Calculated properties

formula & space group & theory & computed lowest direct bandgap [eV] \\
\hline
HgIn4P4S & R3m & HSE12s & 1.194 \\